When Br on Se's site in Cd4Se3S in P-43m is calculated with the study of a defect (r²SCAN, against HSE06's band edges), the defect formation enthalpy at mid-gap E_F under the growth conditions most favourable to the defect is -0.38 eV.
When the point defect H_i in Ba1 F1 Mg1 Sb1 in #129 is calculated with the study of a defect (r²SCAN+rVV10, against HSE06's band edges), the defect formation enthalpy at mid-gap E_F under the growth conditions most favourable to the defect is 1.57 eV.
We ran the study of a defect (r²SCAN+rVV10, against HSE06's band edges) on the point defect H_i in Cd1 Cu2 Se2 Sn1 Te2 in #42 and found that its defect formation enthalpy at mid-gap E_F under the growth conditions most favourable to the defect is 1.51 eV.
We ran the study of a defect (r²SCAN+rVV10, against HSE06's band edges) on the point defect H_i in ordered ZnTe0.25Se0.75 in #156 and found that its defect formation enthalpy at mid-gap E_F under the growth conditions most favourable to the defect is 2.22 eV.
We ran the study of a defect (r²SCAN, against HSE06's band edges) on the point defect H_i in Be1 Cu2 Si1 Te4 in #7 and found that its defect formation enthalpy at mid-gap E_F under the growth conditions most favourable to the defect is 1.50 eV.
We ran the study of a defect (r²SCAN, against HSE06's band edges) on the point defect N_O in O5 Si2 Sn1 in #52 and found that its defect formation enthalpy at mid-gap E_F under the growth conditions most favourable to the defect is 1.36 eV.
We ran the study of a defect (r²SCAN, against HSE06's band edges) on the point defect Sr_Y in O6 Rh3 Y1 in #12 and found that its defect formation enthalpy at mid-gap E_F under the growth conditions most favourable to the defect is -0.24 eV.
We ran the study of a defect (r²SCAN, against HSE06's band edges, with one trapped carrier's self-interaction removed) on the point defect Cu_i in corundum-type Mg4Ta2O9 and found that its defect formation enthalpy at mid-gap E_F under the growth conditions most favourable to the defect is 2.42 eV and its Cu_i formation energy (E_F at midgap, elemental Cu reference) is 2.42 eV.
When the point defect H_i in Bi2 S1 Se2 in #62 is calculated with the study of a defect (r²SCAN+rVV10, against HSE06's band edges), the defect formation enthalpy at mid-gap E_F under the growth conditions most favourable to the defect is 0.62 eV.
We ran the study of a defect (r²SCAN+rVV10, against HSE06's band edges) on the point defect Li_Zn in O3 Te1 Zn1 in #62 and found that its defect formation enthalpy at mid-gap E_F under the growth conditions most favourable to the defect is -0.37 eV.
When the point defect Cl_i in cubic pyrochlore Y2Ge2O7 is calculated with the study of a defect (r²SCAN, against HSE06's band edges), the defect formation enthalpy at mid-gap E_F under the growth conditions most favourable to the defect is 8.24 eV and the Cl_i formation energy (E_F at midgap, elemental Cl reference) is 7.04 eV.
When the point defect F_O in claudetite (As2O3) is calculated with the study of a defect (r²SCAN+rVV10, against HSE06's band edges), the defect formation enthalpy at mid-gap E_F under the growth conditions most favourable to the defect is 1.24 eV.
We ran the study of a defect (r²SCAN+rVV10, against HSE06's band edges) on the point defect H_i in Si1 Te3 Y1 in #148 and found that its defect formation enthalpy at mid-gap E_F under the growth conditions most favourable to the defect is 1.56 eV.
We ran the study of a defect (r²SCAN, against HSE06's band edges) on the point defect H_i in Ca1 Sn1 Te2 in #123 and found that its defect formation enthalpy at mid-gap E_F under the growth conditions most favourable to the defect is 1.81 eV.
We ran the study of a defect (r²SCAN, against HSE06's band edges) on Ni on Cu's site in LiCuAl2S4 in Pc and found that its defect formation enthalpy at mid-gap E_F under the growth conditions most favourable to the defect is 0.42 eV.
When the point defect H_i in C1 Hf5 O8 in #164 is calculated with the study of a defect (r²SCAN, against HSE06's band edges), the defect formation enthalpy at mid-gap E_F under the growth conditions most favourable to the defect is 0.96 eV.